At the r2SCAN level, Mo impurity at the Σ7 (321)[-111] symmetric tilt grain boundary of face-centered cubic Rh (one solute atom per 0.81 nm²) (remark: not checked against measurements; the host has moments that may be an artifact) shows a free-surface segregation energy, ΔE_seg^FS, relative to substitutional solute in bulk Rh, for the lowest-energy site on either fracture surface (negative = segregation favored) of -0.25 eV.